DFT results

| crystal | space group | case | functional | calculated band gap E_g [eV] |
|---|---|---|---|---|
| rhombohedral MgP3 | R-3m | on the lattice of AlP3 | HSEsol | 0.00 |
| orthorhombic CdMgAs4 | F222 | - | HSE06 | 1.56 |